Within rev-vdW-DF2, the transition state for diffusion of O into the Si-terminated PtSi(011) surface (axes b < a < c, 1.3 O atoms/nm², between its most stable site up to 2.37 Å deep and that 2.37 to 4.73 Å deep) is found to have a largest displacement of a host atom of 0.64 Å and a strain energy of the host lattice of 1.88 eV.
subsurface interstitial H under the ferromagnetic Ni(111) surface (the most weakly bound atom of an adsorbed layer of 14.7 H atoms/nm² (7 per cell), with the others left on the surface, most stable site 2.15 to 4.3 Å deep) was studied in rev-vdW-DF2, where its largest displacement of a host atom (in the cell, from all its H atoms together) equals 0.14 Å and its strain energy of the host lattice (in the cell, from all its H atoms together) equals 0.15 eV.
Within rev-vdW-DF2, the transition state of fluorine in-diffusion at the Co–Si-terminated CoSi(100) surface (4 F adatoms per cell (5.1 per nm²), the least tightly bound one between its lowest-energy adsorbed and absorbed (up to 2.15 Å deep) states, the rest staying on the surface) (remark: the saddle leads to a state with another adatom moved) is found to have a largest displacement of a host atom (in the cell, from all its F atoms together) of 1.14 Å and a strain energy of the host lattice (in the cell, from all its F atoms together) of 2.25 eV.
Within rev-vdW-DF2, subsurface interstitial N beneath the Mo/Si-terminated tetragonal MoSi2(110) surface (least strongly bound atom of the N adlayer (5.6 nm⁻², 3 per cell), lowest-energy site at a depth of 2.15 to 4.3 Å, other adatoms remaining on the surface) is found to have a largest displacement of a host atom (in the cell, from all its N atoms together) of 1.13 Å and a strain energy of the host lattice (in the cell, from all its N atoms together) of 2.71 eV.